First-principles data

According to LDA, polar orthorhombic (Pca21) Hf0.5Zr0.5O2 with Al on 6.25% of the cation sites, compensating vacancies on 1.56% of the O sites and uncompensated vacancies on 3.12% of the O sites (stress-free, one quasi-random Hf15Zr15Al2O61 cell, uniform polarization reversal through the tetragonal structure) (remark: not checked against measurements) has a ΔE_sw (switching barrier) of 68.8 meV per formula unit, an energy of the switched state relative to the initial state, with the dopant sites unchanged of 59.0 meV per formula unit and a spontaneous polarization P_s (half the switched charge along c) of 54.2 μC cm⁻².

According to PBE0-D3(BJ)//ωB97X-D3(BJ), the reactant complex of the gas-phase ligand exchange Nb((CH3)3CN)(N(CH3)2)3 + AlCl3 → Nb((CH3)3CN)(N(CH3)2)2Cl + Al(N(CH3)2)Cl2 (singlet) (remark: not checked against measurements) has an enthalpy at 298 K with respect to the infinitely separated reactants of -199.3 kJ mol⁻¹.

At the PBE0-D3(BJ) level, gaseous ZrI2 (remark: a ground state's spin is unsure) shows a distance from the central Zr to the ligand I atom of 2.711 Å, an intrinsic atomic orbital charge on the central Zr of 0.70 e and a Q_Bader of the central Zr of 1.24 e.

According to r²SCAN+rVV10, polar orthorhombic (Pca21) ZrO2 with Sn on 6.25% of the cation sites and uncompensated vacancies on 3.12% of the O sites (stress-free, one quasi-random Zr30Sn2O62 cell) has an effective coordination of Sn atoms of 4.9, an average bond length of Sn of 2.269 Å, an effective coordination of Zr atoms of 6.5, an average bond length of Zr of 2.139 Å, an effective coordination of O atoms of 3.3 and an average bond length of O of 2.142 Å.

At the HSE06 on r²SCAN geometries level, an K atom dissolved interstitially in amorphous MgSiO3 (charge +1, mean over cells) (remark: not checked against measurements; a learned potential made the glass; a lower path may be missing) shows an energy barrier to migrate 10 Å from the most stable site of 2.82 eV.

According to ωB97M-V//PBE0-D3(BJ), the gas-phase reaction [Zn(OEt)2]2 → 2 Zn(OEt)2 (remark: not checked against measurements) has a dissociation enthalpy at 298 K of 172.0 kJ mol⁻¹, a reaction Gibbs free energy at 298 K and 1 bar of 115 kJ mol⁻¹, a reaction Gibbs free energy at 500 K and 1 bar of 74 kJ mol⁻¹ and a reaction Gibbs free energy at 700 K and 1 bar of 35 kJ mol⁻¹.

At the HSE06 on r²SCAN geometries level, an O atom (bonded to 1 In, 1 Ga and 1 Zn; 3.66 Å from the defect) at interstitial H (charge -1; as a hydroxyl; nearest metals Ga at 2.4 Å, Zn at 2.6 Å, In at 2.8 Å, Zn at 3.3 Å and Zn at 3.4 Å) in InGaZnO4 (amorphous, low density, 4.75 g/cm³) (remark: such values missed their lab check; a learned potential made the glass; metals trap two of the electrons, and in HSE06 such forms are almost never as stable as charge +1; includes a lasting rearrangement of the glass) shows a ¹⁷O quadrupolar coupling constant C_Q of 4.94 MHz.

At the HISS + one-dimensional multiphonon theory with HSE06 coupling level, molybdenum substituting for gallium in GaN (net spin 0 μB at charge +3 and 1 μB at charge +2) (remark: other routes probably dominate; the repulsion is overstated; such values missed their lab check badly, and real capture can be far faster) shows a direct nonradiative multiphonon hole capture cross section at T = 300 K, initial charge state +2 of 3.5e-22 cm².

At the CCSD(T)//PBE0-D3(BJ) level, the gas-phase reaction SiI2 → SiI + I shows a BDE_298 of 266.1 kJ mol⁻¹.

At the r²SCAN+rVV10 level, wurtzite ZnO with Mg on 50% of the cation sites, with the dopants confined to every second basal plane (stress-free, Zn24Mg24O48 cell) (remark: this method missed its lab check) shows an electronic dielectric constant in the basal plane of 3.47 and an electronic contribution-only relative permittivity ε_∞,33, 3 ∥ c of 3.44.

According to transition-state theory on ωB97M-V//r²SCAN+rVV10, the reaction OH* + PhSH → SPh* + H2O (PhSH = benzenethiol) on a-SiO2 (4.1 OH/nm²) (1.45 nm² cell, gas at 10 Pa) (remark: not checked against measurements; one patch of a glass that a learned potential made; the slab has a lower form) has an E_a for desorption of the gaseous product (Arrhenius, 250 °C) of 0.16 eV and a log10 k in s⁻¹ for the product desorption step at 250 °C of 12.9.

At the r²SCAN+rVV10//rev-vdW-DF2 level, H2* + Cl* → HCl* + H* on Rh(111) (7.0 Cl/nm² precoverage) (1.01 nm² cell) (remark: the same calculation in rev-vdW-DF2 missed its lab check on clean surfaces' barriers; the slab's lower magnetic state isn't used; it binds differently on the clean surface; the clean surface's value is doubtful) shows a change in apparent activation energy relative to the clean surface, both measured from the gas phase of 0.92 eV.

According to r²SCAN, GaN (P63mc) with Mg on 2.08% of the Ga sites (9.2×10²⁰ cm⁻³) (periodic array of neutral dopants, at the undoped r2SCAN lattice, no spin-orbit coupling) (remark: not checked against measurements) has a hole–dopant scattering potential (rms matrix element × cell volume) for states 0.61 Å⁻¹ apart and 0.17 eV from the band edge of 30 eV Å³.

At the RPBE-D3//r²SCAN+rVV10 level, benzotriazole adsorbed on β-Si3N4(0001) with 6.0 F and 6.0 NH per nm² (coverage 0.67 per nm², intact) (remark: not checked against measurements) shows an adsorption energy E_ads (negative = exothermic) of -0.59 eV.

According to ωB97M-V//r²SCAN+rVV10, the ligand transfer F* + SiCl(CH3)3 → Cl* + SiF(CH3)3, which hands Cl to a top La atom (originally bonded to 9 F) on (0001) facet of LaF3 (1.33 nm² cell) (remark: not checked against measurements) has a ΔE_ads before reaction (negative if bound) of -0.65 eV, a ΔE (separated reactants → separated products) of -0.60 eV and a final-state energy before desorption, relative to the separated reactants of -0.31 eV.

According to ωB97M-V//r²SCAN+rVV10, H2 adsorbed on bare Si0.5Ge0.5(100), with buckled dimers (p(2×2)) (coverage 0.82 per nm², intact) (remark: the same calculation in r2SCAN+rVV10 missed its lab check; one random arrangement of the alloy) has an adsorption energy E_ads (negative = exothermic) of -0.09 eV.